First-principles data

## FeB-type TiSi (Pnma), (010) surface, 7.2 Å film
GGA-PBE results
work function: 4.00 eV

## InZrCN, (110) thin film, ~9 Å thick, indexed on the ordered crystal's axes, outermost In replaced by Ga
GGA-PBEsol results
work function: 3.99 eV

## zirconium carbosulfide MAX phase, (11-20)-oriented surface, t_film = 8.5 Å
DFT-LDA results
work function: 3.57 eV

## SnSeTe, arsenic on the selenium site in a sheet, 14.3% As doping
PW91 results
remark: doubtful
work function: 5.01 eV

## monoclinic zirconium triselenide (P21/m), nanosheet, 2L
DFT-LDA results
work function: 5.50 eV

## monoclinic W4Mo (C2/m), (100)-oriented surface, t_film = 19.3 Å
GGA-PBEsol results
work function: 4.41 eV

## HfPtGe2 (Pmn21), (100) surface, 5.7 Å film
AM05 results
work function: 4.23 eV

## CsCl-type RuTi, (110)-oriented surface, t_film = 10.9 Å
GGA-PBE results
work function: 4.48 eV

## orthorhombic TiTaSi2 (Immm), (100)-oriented surface, t_film = 3.6 Å
WC results
work function: 3.71 eV

## monoclinic WCrSi4 (C2/m), (110)-oriented surface, t_film = 11.6 Å
GGA-PBEsol results
remark: doubtful
work function: 5.03 eV

## HfRh3 (Pm-3m), (111) surface, 6.7 Å film
r²SCAN results
work function: 4.67 eV

## RhPb2 (I4/mcm), (101) surface, 11.2 Å film
GGA-PBEsol results
work function: 4.07 eV

## Heusler VMn2Al (Fm-3m), (110)-oriented surface, t_film = 8.1 Å
r²SCAN results
remark: doubtful
work function: 4.87 eV

## hexagonal HfWN2 (P-6m2), (11-20)-oriented surface, t_film = 5.5 Å
GGA-PBE results
work function: 3.34 eV

## tetragonal niobium phosphide (I41md), (110)-oriented surface, t_film = 5.8 Å
DFT-LDA results
work function: 4.08 eV

## hexagonal TiCrP (P-62m), (10-10)-oriented surface, t_film = 5.5 Å
GGA-PBE results
remark: doubtful
work function: 4.05 eV

## trigonal CrMoCN (P3m1), (11-20)-oriented surface, t_film = 8.4 Å
GGA-PBE results
remark: doubtful
work function: 4.24 eV

## C49-titanium disilicide, (001)-oriented surface, t_film = 7.2 Å
GGA-PBEsol results
work function: 4.33 eV
experimental value: TiSi2 (Fddd): work function = 3.95 eV

## tetragonal TiZrC2 (P4/mmm), (110)-oriented surface, t_film = 20.5 Å
GGA-PBE results
work function: 4.03 eV

## orthorhombic WIrO4 (Cmmm), (100)-oriented surface, t_film = 9.9 Å
GGA-PBE results
work function: 5.48 eV

## rhombohedral PtCoSi4 (R-3m), (11-20)-oriented surface, t_film = 7.7 Å
GGA-PBE results
work function: 5.12 eV

## tetragonal CuAl4 (I4/m), (001)-oriented surface, t_film = 7.9 Å
GGA-PBEsol results
work function: 4.32 eV

## orthorhombic Nb2AsP (Imm2), (010)-oriented surface, t_film = 5.1 Å
GGA-PBEsol results
work function: 4.46 eV

## orthorhombic MoCo2B4 (Immm), (001)-oriented surface, t_film = 6.2 Å
GGA-PBEsol results
work function: 5.18 eV

## trigonal Zr3CN2 (P-3m1), (10-10)-oriented surface, t_film = 8.5 Å
DFT-LDA results
work function: 3.91 eV

## CaF2-type nickel disilicide, (110)-oriented surface, t_film = 9.6 Å
GGA-PBEsol results
work function: 4.83 eV
experimental value: NiSi2 (Fm-3m): work function = 5.03 eV

## tetragonal Sr-122 (I4/mmm), (100)-oriented surface, t_film = 6.0 Å
r²SCAN results
work function: 3.71 eV

## tetragonal SrCa (P4/mmm), (101)-oriented surface, t_film = 13.4 Å
GGA-PBE results
work function: 2.68 eV

## monoclinic HfZrN2 (C2/m), (010)-oriented surface, t_film = 6.5 Å
PW91 results
work function: 2.78 eV

## PtMn (P4/mmm), (101) surface, 8.9 Å film
GGA-PBEsol results
remark: not the ground state
work function: 4.78 eV

## rhombohedral CoNiSi4 (R-3m), (11-20)-oriented surface, t_film = 7.5 Å
GGA-PBE results
work function: 4.84 eV

## orthorhombic HfTiSi4 (F222), (110)-oriented surface, t_film = 4.3 Å
r²SCAN results
work function: 3.61 eV